DFT results

| compound | symmetry | functional | ν_H | polycrystalline longitudinal sound velocity [km s⁻¹] | transverse sound velocity v_t of the polycrystalline aggregate [km s⁻¹] | Θ_D (elastic) [K] |
|---|---|---|---|---|---|---|
| LaScSi2 | Amm2 | PBEsol | 0.268 | 5.559 | 3.129 | 372.0 |